Computed values

reaction of Rh(CH2CHCH2)3 with Si2H6 to form Rh(CH2CHCH2)2(SiH3) and SiH3CH2CHCH2 in the gas phase by ωB97M-V//ωB97X-D3(BJ) => Eckart tunneling correction factor for the highest transition state at 100 °C 1, Eckart tunneling correction factor for the highest transition state at 200 °C 1, Eckart tunneling correction factor for the highest transition state at 300 °C 1, Eckart tunneling correction factor for the highest transition state at 400 °C 1
the gas-phase reaction HfCp2Cl2 + Si(OH)2(OSiH3)2 → Hf(OSi(OH)(OSiH3)2)CpCl2 + CpH, second reactant: a molecular model of a geminal silanol; surface modeled: silica by ωB97M-V//ωB97X-D3(BJ) => Eckart tunneling correction factor for the highest transition state at 100 °C 3, Eckart tunneling correction factor for the highest transition state at 200 °C 1.9, Eckart tunneling correction factor for the highest transition state at 300 °C 1.6, Eckart tunneling correction factor for the highest transition state at 400 °C 1.4
gas-phase H2 activation by RuCl4 through oxidative addition to yield RuH2Cl4 by ωB97M-V//ωB97X-D3(BJ) (remark: spin-contaminated) => Eckart tunneling correction factor for the highest transition state at 100 °C 1, Eckart tunneling correction factor for the highest transition state at 200 °C 1, Eckart tunneling correction factor for the highest transition state at 300 °C 1, Eckart tunneling correction factor for the highest transition state at 400 °C 1
formation of MoOI2 and CO2 from MoO2I2 and CO by gas-phase O-atom transfer by ωB97M-V//ωB97X-D3(BJ) => Eckart transmission coefficient at 100 °C for the highest-energy transition state of the singlet path 1.2, Eckart transmission coefficient at 200 °C for the highest-energy transition state of the singlet path 1.1, Eckart transmission coefficient at 300 °C for the highest-energy transition state of the singlet path 1.1, Eckart transmission coefficient at 400 °C for the highest-energy transition state of the singlet path 1.1
the gas-phase abstraction PtCl2(CO)2 + SiH3 → PtCl(CO)2 + SiH3Cl by ωB97M-V//ωB97X-D3(BJ) => Eckart tunneling correction factor for the highest transition state at 100 °C 1, Eckart tunneling correction factor for the highest transition state at 200 °C 1, Eckart tunneling correction factor for the highest transition state at 300 °C 1, Eckart tunneling correction factor for the highest transition state at 400 °C 1
the gas-phase insertion MoO2Br2 + SiH2 → MoO2(SiH2Br)Br by ωB97M-V//ωB97X-D3(BJ) => Eckart tunneling correction factor for the highest transition state at 100 °C 1, Eckart tunneling correction factor for the highest transition state at 200 °C 1, Eckart tunneling correction factor for the highest transition state at 300 °C 1, Eckart tunneling correction factor for the highest transition state at 400 °C 1
reaction of Al(CH3)3 with SiH2Cl2 to form Al(SiHCl2)(CH3)2 and CH4 in the gas phase by ωB97M-V//ωB97X-D3(BJ) => Eckart tunneling correction factor for the highest transition state at 100 °C 4.1, Eckart tunneling correction factor for the highest transition state at 200 °C 2.2, Eckart tunneling correction factor for the highest transition state at 300 °C 1.7, Eckart tunneling correction factor for the highest transition state at 400 °C 1.4
gas-phase ligand exchange between Ta(CH3)3Cl2 and SiH2Cl2 to form Ta(CH3)2Cl3 and SiH2ClCH3 by ωB97M-V//ωB97X-D3(BJ) => Eckart tunneling correction factor for the highest transition state at 100 °C 1, Eckart tunneling correction factor for the highest transition state at 200 °C 1, Eckart tunneling correction factor for the highest transition state at 300 °C 1, Eckart tunneling correction factor for the highest transition state at 400 °C 1
the gas-phase ligand exchange Ti(CH3)Cl3 + SiH2Cl2 → TiCl4 + SiH2ClCH3 by ωB97M-V//ωB97X-D3(BJ) => Eckart tunneling correction factor for the highest transition state at 100 °C 1, Eckart tunneling correction factor for the highest transition state at 200 °C 1, Eckart tunneling correction factor for the highest transition state at 300 °C 1, Eckart tunneling correction factor for the highest transition state at 400 °C 1
gas-phase ligand exchange between TiBr4 and SiH2Cl2 to form TiHBr3 and SiHBrCl2 by ωB97M-V//ωB97X-D3(BJ) => Eckart tunneling correction factor for the highest transition state at 100 °C 1, Eckart tunneling correction factor for the highest transition state at 200 °C 1, Eckart tunneling correction factor for the highest transition state at 300 °C 1, Eckart tunneling correction factor for the highest transition state at 400 °C 1
gas-phase abstraction Rh(Me-amd)(CO)2 + H → Rh(CH3NC(CH2)NCH3)(CO)2 + H2, Me-amd: N,N'-dimethylacetamidinate by ωB97M-V//ωB97X-D3(BJ) => Eckart tunneling correction factor for the highest transition state at 100 °C 4.9, Eckart tunneling correction factor for the highest transition state at 200 °C 2.6, Eckart tunneling correction factor for the highest transition state at 300 °C 1.9, Eckart tunneling correction factor for the highest transition state at 400 °C 1.6
gas-phase ligand exchange between GeCl4 and AlI3 to form GeCl3I and AlClI2 by ωB97M-V//ωB97X-D3(BJ) => Eckart tunneling correction factor for the highest transition state at 100 °C 1, Eckart tunneling correction factor for the highest transition state at 200 °C 1, Eckart tunneling correction factor for the highest transition state at 300 °C 1, Eckart tunneling correction factor for the highest transition state at 400 °C 1
gas-phase ligand exchange via proton transfer TiCl4 + (CH3)2NNH2 → Ti(CH3N(CH3)NH)Cl3 + HCl by ωB97M-V//ωB97X-D3(BJ) => Eckart tunneling correction factor for the highest transition state at 100 °C 1.6, Eckart tunneling correction factor for the highest transition state at 200 °C 1.3, Eckart tunneling correction factor for the highest transition state at 300 °C 1.2, Eckart tunneling correction factor for the highest transition state at 400 °C 1.2
gas-phase reaction Si(CH3)2(N(CH3)2)2 + HOSiH2OSiH2OH → Si(CH3)2(N(CH3)2)(OSiH2OSiH2OH) + HN(CH3)2, second reactant: a molecular model of a pair of neighbouring silanols; surface modeled: silica by ωB97M-V//ωB97X-D3(BJ) => Eckart tunneling correction factor for the highest transition state at 100 °C 1, Eckart tunneling correction factor for the highest transition state at 200 °C 1, Eckart tunneling correction factor for the highest transition state at 300 °C 1, Eckart tunneling correction factor for the highest transition state at 400 °C 1
gas-phase reaction Al(CH3CH(CH3)O)(CH3)2 + SiF(OH)(OSiH3)2 → Al(OSiF(OSiH3)2)(CH3CH(CH3)O)(CH3) + CH4, second reactant: a molecular model of a silanol beside a fluoride; surface modeled: silica by ωB97M-V//ωB97X-D3(BJ) => Eckart tunneling correction factor for the highest transition state at 100 °C 1, Eckart tunneling correction factor for the highest transition state at 200 °C 1, Eckart tunneling correction factor for the highest transition state at 300 °C 1, Eckart tunneling correction factor for the highest transition state at 400 °C 1
the gas-phase reaction MoOCl4 + Si(NH2)(OSiH3)3 → MoO(NH2)Cl3 + SiCl(OSiH3)3, second reactant: a molecular model of an amino group on oxide; surface modeled: silicon oxynitride by ωB97M-V//ωB97X-D3(BJ) => Eckart tunneling correction factor for the highest transition state at 100 °C 1, Eckart tunneling correction factor for the highest transition state at 200 °C 1, Eckart tunneling correction factor for the highest transition state at 300 °C 1, Eckart tunneling correction factor for the highest transition state at 400 °C 1
gas-phase N2H4 activation by RhCl(PF3) through oxidative addition to yield Rh(NH2)2Cl(PF3) by ωB97M-V//ωB97X-D3(BJ) => κ_Eck (highest-energy TS, triplet channel, 100 °C) 2, κ_Eck (highest-energy TS, triplet channel, 200 °C) 1.5, κ_Eck (highest-energy TS, triplet channel, 300 °C) 1.3, κ_Eck (highest-energy TS, triplet channel, 400 °C) 1.2
gas-phase reaction MoOCl4 + HOSiH2OSiH2OH → MoO(OSiH2OSiH2OH)Cl3 + HCl, path: proton relay through the neighboring OH; second reactant: a molecular model of a pair of neighbouring silanols; surface modeled: silica by ωB97M-V//ωB97X-D3(BJ) => Eckart tunneling correction factor for the highest transition state at 100 °C 1, Eckart tunneling correction factor for the highest transition state at 200 °C 1, Eckart tunneling correction factor for the highest transition state at 300 °C 1, Eckart tunneling correction factor for the highest transition state at 400 °C 1
the gas-phase reaction Zr(N(CH3)2)4 + HOSiH2OSiH2OH → Zr(OSiH2OSiH2OH)(N(CH3)2)3 + HN(CH3)2, path: proton relay through the neighboring OH; second reactant: a molecular model of a pair of neighbouring silanols; surface modeled: silica by ωB97M-V//ωB97X-D3(BJ) => Eckart tunneling correction factor for the highest transition state at 100 °C 1, Eckart tunneling correction factor for the highest transition state at 200 °C 1, Eckart tunneling correction factor for the highest transition state at 300 °C 1, Eckart tunneling correction factor for the highest transition state at 400 °C 1
gas-phase reaction of CuCl with SiCl3 to give atomic copper and SiCl4 by ωB97M-V//ωB97X-D3(BJ) => Eckart tunneling correction factor for the highest transition state at 100 °C 1, Eckart tunneling correction factor for the highest transition state at 200 °C 1, Eckart tunneling correction factor for the highest transition state at 300 °C 1, Eckart tunneling correction factor for the highest transition state at 400 °C 1
gas-phase ligand exchange between TiI4 and Si2H6 to form TiHI3 and SiH3SiH2I by ωB97M-V//ωB97X-D3(BJ) => Eckart tunneling correction factor for the highest transition state at 100 °C 1, Eckart tunneling correction factor for the highest transition state at 200 °C 1, Eckart tunneling correction factor for the highest transition state at 300 °C 1, Eckart tunneling correction factor for the highest transition state at 400 °C 1
gas-phase ligand exchange MoO2Cl2 + Al(N(CH3)2)3 → MoO2(N(CH3)2)Cl + Al(N(CH3)2)2Cl by ωB97M-V//ωB97X-D3(BJ) => Eckart tunneling correction factor for the highest transition state at 100 °C 1, Eckart tunneling correction factor for the highest transition state at 200 °C 1, Eckart tunneling correction factor for the highest transition state at 300 °C 1, Eckart tunneling correction factor for the highest transition state at 400 °C 1
gas-phase reaction MoOF4 + SiH3OH → MoO(OSiH3)F3 + HF, second reactant: a molecular model of a lone silanol, in its smallest model; surface modeled: silica by ωB97M-V//ωB97X-D3(BJ) => Eckart tunneling correction factor for the highest transition state at 100 °C 1.4, Eckart tunneling correction factor for the highest transition state at 200 °C 1.2, Eckart tunneling correction factor for the highest transition state at 300 °C 1.2, Eckart tunneling correction factor for the highest transition state at 400 °C 1.1
abstraction TiF4(g) + SiCl3(g) → TiF3(g) + SiCl3F(g) by ωB97M-V//ωB97X-D3(BJ) => Eckart tunneling correction factor for the highest transition state at 100 °C 1, Eckart tunneling correction factor for the highest transition state at 200 °C 1, Eckart tunneling correction factor for the highest transition state at 300 °C 1, Eckart tunneling correction factor for the highest transition state at 400 °C 1
the gas-phase abstraction Ru(Me-amd)2(CO)2 + H → Ru(CH3NC(CH3)NCH2)(Me-amd)(CO)2 + H2, Me-amd: N,N'-dimethylacetamidinate by ωB97M-V//ωB97X-D3(BJ) => Eckart tunneling correction factor for the highest transition state at 100 °C 1.6, Eckart tunneling correction factor for the highest transition state at 200 °C 1.4, Eckart tunneling correction factor for the highest transition state at 300 °C 1.2, Eckart tunneling correction factor for the highest transition state at 400 °C 1.2
gas-phase ligand exchange between WF6 and AlH(CH3)2 to form WHF5 and Al(CH3)2F by ωB97M-V//ωB97X-D3(BJ) => Eckart tunneling correction factor for the highest transition state at 100 °C 1, Eckart tunneling correction factor for the highest transition state at 200 °C 1, Eckart tunneling correction factor for the highest transition state at 300 °C 1, Eckart tunneling correction factor for the highest transition state at 400 °C 1
the gas-phase abstraction Al(CH3CH(CH3)O)(CH3)2 + CH3 → Al(CH3CH(CH2)O)(CH3)2 + CH4 by ωB97M-V//ωB97X-D3(BJ) => Eckart tunneling correction factor for the highest transition state at 100 °C 13, Eckart tunneling correction factor for the highest transition state at 200 °C 4.4, Eckart tunneling correction factor for the highest transition state at 300 °C 2.7, Eckart tunneling correction factor for the highest transition state at 400 °C 2
gas-phase reaction Al(CH3CH(CH3)O)(CH3)2 + Si(OCH3)(OSiH3)3 → Al(CH3CH(CH3)O)(CH3O)(CH3) + Si(CH3)(OSiH3)3, second reactant: a molecular model of a methoxy group; surface modeled: silica by ωB97M-V//ωB97X-D3(BJ) => Eckart tunneling correction factor for the highest transition state at 100 °C 1, Eckart tunneling correction factor for the highest transition state at 200 °C 1, Eckart tunneling correction factor for the highest transition state at 300 °C 1, Eckart tunneling correction factor for the highest transition state at 400 °C 1
gas-phase ligand exchange between MoO2I2 and Si2H6 to form MoH(O)2I and SiH3SiH2I by ωB97M-V//ωB97X-D3(BJ) => Eckart tunneling correction factor for the highest transition state at 100 °C 1, Eckart tunneling correction factor for the highest transition state at 200 °C 1, Eckart tunneling correction factor for the highest transition state at 300 °C 1, Eckart tunneling correction factor for the highest transition state at 400 °C 1
gas-phase silylation Ru(CH3)Cp(CO)2 + Si2H6 → Ru(SiH3)Cp(CO)2 + SiH3CH3 by ωB97M-V//ωB97X-D3(BJ) => Eckart tunneling correction factor for the highest transition state at 100 °C 1, Eckart tunneling correction factor for the highest transition state at 200 °C 1, Eckart tunneling correction factor for the highest transition state at 300 °C 1, Eckart tunneling correction factor for the highest transition state at 400 °C 1
the gas-phase ligand exchange Co(CH2CHCH2)(CO)3 + BH3 → CoH(CO)3 + BH2CH2CHCH2 by ωB97M-V//ωB97X-D3(BJ) => Eckart tunneling correction factor for the highest transition state at 100 °C 1, Eckart tunneling correction factor for the highest transition state at 200 °C 1, Eckart tunneling correction factor for the highest transition state at 300 °C 1, Eckart tunneling correction factor for the highest transition state at 400 °C 1
oxidative-addition channel of the gas-phase Ir(acac)(CO)2 + HI reaction leading to IrH(acac)I(CO)2, acac: acetylacetonate by ωB97M-V//ωB97X-D3(BJ) => Eckart tunneling correction factor for the highest transition state at 100 °C 1, Eckart tunneling correction factor for the highest transition state at 200 °C 1, Eckart tunneling correction factor for the highest transition state at 300 °C 1, Eckart tunneling correction factor for the highest transition state at 400 °C 1